First-principles data

a-InGaZnO (In:Ga:Zn = 4:1:1), In atom (bonded to 6 O; 3.84 Å from the defect) at an O vacancy holding one H (charge -1; as H on metal; the missing O was bonded to 2 In and 1 Ga; nearest metals In at 1.7 Å, In at 1.8 Å, In at 2.1 Å, In at 3.0 Å and In at 3.6 Å) by r2SCAN (remark: not checked against measurements; a learned potential made the glass; it may ionize in a larger cell; metals trap two of the electrons, and in HSE06 such forms are almost never as stable as charge +1; without the cell's charged background, about 0.2 eV higher per unit of positive charge; with the core hole its sign may differ) -> In 1s binding energy shift in the initial-state approximation, relative to the In mean in the pristine film -0.14 eV, In 1s BE shift (initial state only, same atom, defective minus pristine) -0.01 eV
amorphous In-Ga-Zn oxide (In:Ga:Zn = 2:3:1), O atom (bonded to 2 In, 1 Ga and 1 Zn; to 1 In, 1 Ga and 1 Zn without the defect; 3.42 Å from the defect) at an O vacancy holding one H (charge -1; as H on metal; the missing O was bonded to 1 In, 2 Ga and 1 Zn; nearest metals Zn at 1.5 Å, Ga at 1.8 Å, Ga at 2.1 Å, Zn at 2.6 Å and In at 3.6 Å) by LAK on r2SCAN geometries (remark: such values missed their lab check; a learned potential made the glass; metals trap two of the electrons, and in HSE06 such forms are almost never as stable as charge +1) -> ¹⁷O QCC (C_Q) 3.15 MHz
the aqueous cleavage of the Ga-O bond of [Ga(OH)3-OSi(OH)3]⁻ (a cluster model of a silicate of Ga) by H3PO4, 3 further explicit waters, etchant at 1 mol/L, a path on which the metal first binds the new group by r2SCAN-D4/SMD//B3LYP-D4 (remark: this method missed its lab check; includes the metal's uptake of water; the metal may hold too few waters; forms with a further bridge, which can be much lower, were left out) -> Gibbs free energy of association of the separated reactants into the reactant complex at 25 °C -33.8 kJ mol⁻¹, Gibbs free energy of the first transition state (Ga-O bond formation) relative to the separated reactants at 25 °C -8.7 kJ mol⁻¹, G(first intermediate) − G(separated reactants) at 25 °C (intermediate with the bond intact and a new non-water group on the metal) -50.2 kJ mol⁻¹, relative Gibbs energy of TS2 (hydrogen transfer, 25 °C, separated reactants as zero) -24.4 kJ mol⁻¹, Gibbs free energy change at 25 °C from the separated reactants to the second intermediate, with the bond intact and a new non-water ligand on the metal center -24.9 kJ mol⁻¹, Gibbs free energy change from the separated reactants to the product complex at 25 °C -38.9 kJ mol⁻¹
GaEt3 adsorbed on Si0.5Ge0.5(100), with OH on each dimer's Si and H on its Ge, on alternate sides of the row, coverage 0.82 × 10¹⁴ cm⁻², molecular state by r2SCAN+rVV10 (remark: one random arrangement of the alloy) -> slab deformation energy 0.08 eV, E_def(adsorbate) 0.17 eV, E_int between the deformed adsorbate and surface -1.34 eV, nonlocal correlation contribution to the adsorption energy (dispersion) -0.44 eV
gas-phase dissociative electron attachment e⁻ + AlMe2(hfac) → AlMe(hfac)⁻ + CH3, hfac: hexafluoroacetylacetonato by B2GP-PLYP-D3(BJ)//ωB97X-D3(BJ) (remark: not checked against measurements; a ground state's spin is unsure) -> thermochemical onset at 0 K 1.12 eV
SiCl2(OSiH3)⁺ formation from gas-phase SiCl3(OSiH3) (e⁻ + SiCl3(OSiH3) → SiCl2(OSiH3)⁺ + Cl + 2e⁻) by PBE0-D3(BJ)//ωB97X-D3(BJ) (remark: not checked against measurements) -> thermochemical onset at 0 K 12.07 eV
a-InGaZnO (In:Ga:Zn = 1:1:2), O atom (neighbours Ga at 1.82 Å (which has 4 O), Zn at 1.89 Å (4 O), Zn at 2.03 Å (4 O)), sample 3, generated by quenching, no defect introduced, smeared by 1 eV, energy axis anchored to the peak position measured for ZnO by LAK with a full core hole on r2SCAN geometries (remark: such values missed their lab check; a learned potential made the glass) -> photon energy at which the O K-edge absorption cross section first reaches 0.25 Mb 532.29 eV, O K-edge XAS centroid (528–548 eV) 538.37 eV, photon energy hν of the single maximum in the O K-edge photoabsorption cross-section 536.2 eV
gas-phase dissociative ionization e⁻ + tBuNH2 → NHtBu + H⁺ + 2 e⁻, parent molecule: tert-butylamine by B2GP-PLYP-D3(BJ)//ωB97X-D3(BJ) (remark: this method's mean absolute error is over its lab check's limit) -> thermochemical onset at 0 K 17.76 eV
ferroelectric lithium metaniobate (R3c, rhombohedral), tungsten interstitial (W_i) by r2SCAN with HSE06 band edges (remark: a lower state may be missing; spin-orbit coupling matters here, and is left out; less sure for a partly filled d or f shell; the host's gap is unsure; the guest may have taken a host atom's site) -> (+2/0) thermodynamic transition level above the valence band edge 4.03 eV, (+2/0) thermodynamic transition level below the conduction band edge 1.00 eV
C2H4 adsorbed on Ru(0001) by optB88-vdW//rev-vdW-DF2 (remark: the same calculation in rev-vdW-DF2 missed its lab check on binding energies) -> G_ads (harmonic), 10 Pa, 200 °C -0.09 eV, G_ads (harmonic), 10 Pa, 300 °C 0.17 eV, G_ads (harmonic), 10 Pa, 400 °C 0.42 eV
amorphous Ta2O5 with 4.7 OH/nm², bis(acetylacetonato)dicarbonylruthenium adsorbed, simulation cell cross-section 1.27 nm² by transition-state theory on rev-vdW-DF2//r2SCAN+rVV10 (remark: not checked against measurements; crowded by its periodic images; one patch of a glass that a learned potential made; the slab has a lower form) -> Ea(molecular desorption, 250 °C) in the Arrhenius rate law 1.40 eV, log10 of the molecular desorption rate constant in s⁻¹ at 150 °C 4.6, log10 of the molecular desorption rate constant in s⁻¹ at 250 °C 7.8, log10 of the molecular desorption rate constant in s⁻¹ at 350 °C 10.0, log10 of the molecular desorption rate constant in s⁻¹ at 450 °C 11.5
a-InGaZnO (In:Ga:Zn = 3:1:1), In atom (bonded to 6 O; 3.43 Å from the defect) at an O vacancy (charge +2; the missing O was bonded to 1 In and 2 Ga; nearest metals Ga at 2.0 Å, In at 2.1 Å, Ga at 2.3 Å, Zn at 2.7 Å and In at 3.4 Å) by LAK on r2SCAN geometries (remark: such values missed their lab check, which had only other elements; a learned potential made the glass) -> quadrupole coupling constant C_Q of ¹¹⁵In -205 MHz